First-principles data

Calculations on YScAlInN4 (#8) with DFT-PBEsol yield a total (electronic + ionic) dielectric constant of 45.7.

With DFT-PBEsol, we obtain for Y2Au (#62) a DOS near E_F (about ±0.4 eV) of 0.858 states/eV per atom.

Calculations on an atomically thin sheet of CaSn2S5 (#59) (1 layer) with optB88-vdW yield an electron affinity of 5.19 eV.

With DFT (r2SCAN), we obtain for a (11-20)-oriented surface of Sr2NiCuP2 (#187) (7.9 Å film) a mean NN distance of 2.458 Å, a film thickness (nucleus to nucleus) of 6.182 Å and a shortest interatomic contact of 2.144 Å.